At the r²SCAN level, Sc₄Bi₂N (I4/mmm, #139) shows a perceptual lightness L* of 62, a redness (a*) of 2, a color parameter b* of -6 and a CIELAB chroma C* of 6.

According to r²SCAN, Y₂NiPt (P2₁/m, #11) has a perceptual lightness L* of 78, a redness (a*) of -2, a color parameter b* of 5 and a CIELAB chroma C* of 5.

According to r²SCAN, La3Pd4Al4 (Immm) has a perceptual lightness L* of 77, a redness (a*) of 2, a color parameter b* of 0.00 and a CIELAB chroma C* of 2.

At the r²SCAN+rVV10 level, BiSb₂ (Cm, #8) shows a perceptual lightness L* of 90, a redness (a*) of -2, a color parameter b* of -2 and a CIELAB chroma C* of 3.

According to r²SCAN, Mn₂TiGe (Fm3̄m, #225) has a perceptual lightness L* of 76, a redness (a*) of 4, a color parameter b* of 1 and a CIELAB chroma C* of 4.

At the r²SCAN level, MgPd₄Te (Amm2, #38) shows a perceptual lightness L* of 80, a redness (a*) of 0.00, a color parameter b* of 3 and a CIELAB chroma C* of 3.

At the r²SCAN level, IrPtZnGa (Pmmm, #47) shows a perceptual lightness L* of 77, a redness (a*) of 0.00, a color parameter b* of 4 and a CIELAB chroma C* of 4.

According to r²SCAN, SrAlGe (P63/mmc) has a perceptual lightness L* of 70, a redness (a*) of 0.00, a color parameter b* of -1 and a CIELAB chroma C* of 1.

At the r²SCAN level, ZrCoNiGa (F4̄3m, #216) shows a perceptual lightness L* of 77, a redness (a*) of 4, a color parameter b* of 14 and a CIELAB chroma C* of 14.

According to r²SCAN, Sr2Pd4Si3 (Cmce) has a perceptual lightness L* of 78, a redness (a*) of 3, a color parameter b* of 10 and a CIELAB chroma C* of 10.

At the r²SCAN level, Mg₄Pd₂Zn (P4/mmm, #123) shows a perceptual lightness L* of 91, a redness (a*) of 0.00, a color parameter b* of 3 and a CIELAB chroma C* of 3.

At the r²SCAN level, VFeRuGe (F-43m) shows a perceptual lightness L* of 79, a redness (a*) of 2, a color parameter b* of -1 and a CIELAB chroma C* of 2.

According to r²SCAN, MgIr₂B₂ (Fddd, #70) has a perceptual lightness L* of 72, a redness (a*) of 0.00, a color parameter b* of 13 and a CIELAB chroma C* of 13.

At the r²SCAN level, Au₅Zn₆Ga (Cmmm, #65) shows a perceptual lightness L* of 90, a redness (a*) of -1, a color parameter b* of 1 and a CIELAB chroma C* of 1.

At the r²SCAN level, Mg₂Rh₁₂B₇ (P6̄, #174) shows a perceptual lightness L* of 81, a redness (a*) of 0.00, a color parameter b* of 7 and a CIELAB chroma C* of 7.

According to r²SCAN, La₂Mg₄PdCu (Amm2, #38) has a perceptual lightness L* of 85, a redness (a*) of 0.00, a color parameter b* of 3 and a CIELAB chroma C* of 3.